DFT results

DFT-r2SCAN run on tetragonal Nb3Ru4Cu (I4/mmm, no. 139), neutral Cu_Nb (14-fold site), 32-atom simulation cell finished: density of electronic states g(E) within roughly 0.4 eV on either side of the Fermi level = 0.428 states/eV per atom
AM05 run on rhombohedral Mg4SeTe3 (R3m, no. 160), Bi_Se, 1 of 4 replaced (remark: doubtful: it includes the strain energy of another functional's geometry) finished: ΔE_sub = 3.31 eV
optB88-vdW run on trigonal Hf2ZrS4Te2 (P3m1, no. 156), neutral Vac_Zr, 36-atom simulation cell finished: density of electronic states g(E) within roughly 0.4 eV on either side of the Fermi level = 0.236 states/eV per atom
r²SCAN+D3(BJ)-ATM run on chalcopyrite CuBSe2 (I-42d, no. 122), Bi_Cu, 1 of 10 replaced finished: ΔE_sub = 4.39 eV